| compound | case | method | d_min(Ru-Ir) at the Ru solute [Å] | d_min(Ru-Al) at the Ru solute [Å] | QTAIM charge of the Ru solute [e] | Hirshfeld magnetic moment on the Ru solute atom [Bohr magnetons] | Voronoi atomic volume of segregated Ru [Å^3] |
|---|---|---|---|---|---|---|---|
| Ru-for-Al substitution at the Σ5 (310)[001] symmetric tilt grain boundary in IrAl of CsCl type | lowest-energy site, one solute atom per 0.85 nm² | r2SCAN | 2.71 | 2.72 | -0.13 | 1.49 | 16.1 |